We ran PBEsol on rhombohedral InGa3ScAlN6 (space group R3) and found that its calculated largest E_g near the Fermi energy is 1.817 eV and its calculated highest occupied to lowest unoccupied eigenvalue gap is 1.817 eV.
When the (110) tetragonal PdNi3 surface (space group P4/mmm) (5.5 Å thick film) is calculated with r2SCAN, the net magnetization is 0.68 μ_B/atom.